Within HSE06 hybrid DFT, CaGaSi [Imma] is found to have a density of states N(E) averaged over approximately EF ± 0.2 eV of 0.288 states/eV per atom.

ordered ZnSe0.2Te0.8 [Imm2, orthorhombic] was studied in GW (G0W0 from r²SCAN), where its computed direct band gap equals 2.289 eV.

Zr6Si2Al [P-62m, hexagonal] was studied in DFT (PBEsol), where its shear modulus (VRH average) equals 53.27 GPa, its Hill Young's modulus EH equals 139.4 GPa, its C11 equals 190.0 GPa, its C12 equals 87.78 GPa, its C13 equals 94.82 GPa and its C33 equals 158.0 GPa.

ZnMgHgS2Se [Pm, monoclinic] was studied in mBJ, where its me* equals 0.21 m0.